Simulation summary

| Compound | Space group | Method | Remark | Result |
|---|---|---|---|---|
| BaCu2Si | P63/mmc | PET-MAD-S 1.6 (machine-learned potential) | - | shear modulus (Hill average) 30.49 GPa; Young's modulus (Hill average) 79.53 GPa; elastic constant C11 156.1 GPa; elastic constant C12 47.20 GPa; elastic constant C13 33.27 GPa; elastic constant C33 93.13 GPa |
| TlKHgTe | F-43m | PET-OMat-S (machine-learned potential) | - | shear modulus (Hill average) 4.35 GPa; Young's modulus (Hill average) 12.01 GPa; elastic constant C11 25.60 GPa; elastic constant C12 12.67 GPa; elastic constant C44 3.32 GPa; Poisson's ratio (Hill average) 0.382 |
| NiAg4Al5 | P4/mmm | PET-OMat-S (machine-learned potential) | doubtful: the cell is unstable against strain in DFT | shear modulus (Hill average) 11.78 GPa; Young's modulus (Hill average) 33.92 GPa; elastic constant C11 129.3 GPa; elastic constant C12 88.59 GPa; elastic constant C13 81.37 GPa; elastic constant C33 101.0 GPa |
| CdB2GeO6 | R-3 | PET-OMAD-S (machine-learned potential) | - | shear modulus (Hill average) 69.41 GPa; Young's modulus (Hill average) 181.2 GPa; elastic constant C11 338.7 GPa; elastic constant C12 125.2 GPa; elastic constant C13 97.71 GPa; elastic constant C33 169.2 GPa |